DFT results

1. Mn2ZrP2 [I4/mmm, #139]: r2SCAN-L (remark: doubtful: it includes the strain energy of another functional's geometry) formation energy -0.77 eV per atom
2. InSbSe [Pm]: r2SCAN+D3(BJ) formation energy -0.41 eV per atom
3. TiZr2HfS4O4 [C2, #5]: PBEsol formation energy -2.22 eV per atom
4. YZrGe [I4/mmm]: r2SCAN+SOC formation energy -0.80 eV per atom
5. PdNb2Se6 [C2/m]: rVV10 formation energy -0.65 eV per atom
6. Sn2Ni3CoY4 [Cm, #8]: r2SCAN formation energy -0.53 eV per atom
7. CoS2O6F2 (cobalt(II) fluorosulfate) [P-3, #147], 2D form, layer count 1: rVV10 formation energy -1.39 eV per atom
8. Fe3S4 [C2/m]: TM (remark: doubtful: it includes the strain energy of another functional's geometry) formation energy -0.51 eV per atom
9. TaNO [C2/m]: PBEsol formation energy -2.00 eV per atom
10. Ni3PtCo2 [R-3m, #166]: HSE06 (remark: doubtful: it includes the strain energy of another functional's geometry) formation energy -0.20 eV per atom
11. AlNiPdHf [P-3m1, #164]: r2SCAN formation energy -0.74 eV per atom
12. ordered Mg0.2Cd0.8O [I-4, #82]: PBEsol formation energy -1.35 eV per atom
13. Ni3Cu3Sb2 [Fmmm, #69]: LDA (remark: doubtful: it includes the strain energy of another functional's geometry) formation energy 0.07 eV per atom
14. PbSn2Nb2TiZr3 [Amm2, #38]: LDA (remark: doubtful: it includes the strain energy of another functional's geometry) formation energy -0.26 eV per atom
15. CoI2O6 [P21, #4]: r2SCAN+rVV10 (remark: doubtful: it includes the strain energy of another functional's geometry) formation energy -0.66 eV per atom [experimental value: CoI2O6 (phase not stated): formation enthalpy = -520.2 kJ/mol, or -0.5991 eV/atom (298.15 K)]
16. Mn2Rh3Sb [P-3m1]: HSE06 (remark: doubtful: it includes the strain energy of another functional's geometry) formation energy -0.73 eV per atom